tetragonal SrZn(CO3)2 (space group I-42d, #122) was studied in r²SCAN, where its mass density equals 3.67 g/cm^3, its energy above the convex hull of competing phases equals 39 meV atom⁻¹ and its cohesive energy equals 5.53 eV/atom.
LuFeGa5 (space group P4/mmm) was studied in r²SCAN, where its mass density equals 8.18 g/cm^3, its energy above the convex hull of competing phases equals -15 meV atom⁻¹, its cohesive energy equals 3.67 eV/atom and its electronic DOS g(EF) equals 0.25 per eV per atom.
Within GGA-PBE, cubic K3TaS4 (space group I-43m, #217) is found to have a mass density of 2.91 g/cm^3, an energy above the convex hull of competing phases of 35 meV atom⁻¹ and a cohesive energy of 4.13 eV/atom.
Within r2SCAN+D4, triclinic C2H4O3Se (space group P-1, #2) is found to have a mass density of 2.40 g/cm^3 and an energy above the convex hull of competing phases of 409 meV atom⁻¹.
rhombohedral Rb3LaBr6 (space group R-3c, #167) was studied in r2SCAN+rVV10, where its mass density equals 3.65 g/cm^3, its energy above the convex hull of competing phases equals 48 meV atom⁻¹ and its cohesive energy equals 3.67 eV/atom.
Within r2SCAN+U, monoclinic Cd3Cr2O6 (space group C2/m, #12) is found to have a mass density of 6.55 g/cm^3 and an energy above the convex hull of competing phases of 85 meV atom⁻¹.
Within r²SCAN, monoclinic LiCr2F6 (space group C2, #5) is found to have a mass density of 3.78 g/cm^3, an energy above the convex hull of competing phases of 17 meV atom⁻¹ and a cohesive energy of 4.53 eV/atom.
cubic Li2EuSn (space group Fm-3m, #225) was studied in r²SCAN, where its mass density equals 5.43 g/cm^3, its energy above the convex hull of competing phases equals -45 meV atom⁻¹, its cohesive energy equals 2.71 eV/atom and its electronic DOS g(EF) equals 0.18 per eV per atom.
Y5Re2O12 (space group C2/m) was studied in r²SCAN, where its mass density equals 6.74 g/cm^3, its energy above the convex hull of competing phases equals -16 meV atom⁻¹ and its cohesive energy equals 6.86 eV/atom.
Within r²SCAN, Ta3C2 (space group R-3m) (no spin) is found to have a mass density of 14.81 g/cm^3, a cohesive energy of 8.53 eV/atom and an electronic DOS g(EF) of 0.245 per eV per atom.
Within GGA-PBE, ErSbTe (space group P4/nmm) is found to have a mass density of 8.28 g/cm^3, an energy above the convex hull of competing phases of -35 meV atom⁻¹ and an electronic DOS g(EF) of 0.25 per eV per atom.
Within GGA-PBE, orthorhombic Ta2VSiC (space group Cmcm, #63) is found to have a mass density of 11.08 g/cm^3, an energy above the convex hull of competing phases of 13 meV atom⁻¹, a cohesive energy of 7.42 eV/atom and an electronic DOS g(EF) of 0.51 per eV per atom.
Within GGA-PBE, tetragonal Cs2TiWN4 (space group I-4, #82) is found to have a mass density of 5.54 g/cm^3, an energy above the convex hull of competing phases of -45 meV atom⁻¹ and a cohesive energy of 5.34 eV/atom.
Within r²SCAN, cubic LiRhGa2 (space group Fm-3m, #225) is found to have a mass density of 7.64 g/cm^3, an energy above the convex hull of competing phases of -10 meV atom⁻¹, a cohesive energy of 3.75 eV/atom and an electronic DOS g(EF) of 0.34 per eV per atom.
tetragonal Ag2BaO4 (space group I41/a, #88) was studied in GGA-PBE, where its mass density equals 6.34 g/cm^3, its energy above the convex hull of competing phases equals -85 meV atom⁻¹ and its cohesive energy equals 3.72 eV/atom.
FrIF (space group P21/c) was studied in r2SCAN+rVV10, where its mass density equals 5.93 g/cm^3 and its energy above the convex hull of competing phases equals 28 meV atom⁻¹.